Calculations on Pt4Mg5Ge (P4/mmm) with r²SCAN yield a DOS at EF with SOC of 0.32 per eV per atom.

Calculations on Cu5Pt5Y2 (Pmmm) with r²SCAN yield a DOS at EF with SOC of 0.34 per eV per atom and a cohesive energy per atom with spin-orbit coupling (SOC) of 5.07 eV/atom.

With r²SCAN+rVV10, we obtain for Y4Sr2Sb3N2 (I4/mmm) a DOS at EF with SOC of 0.25 per eV per atom.

With r²SCAN, we obtain for TiV5Ir2 (P-4m2) a DOS at EF with SOC of 0.57 per eV per atom and a cohesive energy per atom with spin-orbit coupling (SOC) of 5.65 eV/atom.